Computed values

formula & symmetry & system & method & remark & result \\
\hline
EuCu$_2$Ga$_2$ & P4/nmm, No. 129 & - & DFT-PBEsol & doubtful: the k-mesh, or the interpolation on it, may be too coarse & a-axis lattice constant 4.176 Å; cell parameter along the c axis 9.957 Å \\
Hf3TiAs4 & P3m1 & (11-20) surface, 5.6 Å film & SOGGA & - & WF 4.11 eV \\